First-principles data

crystal; symmetry; case; method; volume [Å3/atom]
SnGe; C2/m; at 6 GPa; HSEsol; 25.6
ordered CaCu₂Te₁.₅Se₀.₅; Cm; under an applied pressure of 3 GPa; SevenNet-l3i5 (machine-learned potential); 22.1